Simulation summary

compound	symmetry	method	result
BaAu11	I41/amd	r2SCAN	formation energy -0.2 eV/atom
Ca₆N₂Te₃	#167	r2SCAN+rVV10	electron effective mass 1.20 m_e